Compound & Symmetry & System & Method & Remark & Result \\
\hline
SrSbSe3 & R-3 & - & PBE+D3 & - & mean atomic volume 32.5 Å³/atom \\
PTeSbSe$_2$ & - & isolated sheet, lattice fixed to that of PTeAsSe$_2$ & DFT (r2SCAN) & doubtful & valence band maximum below the vacuum level 4.67 eV \\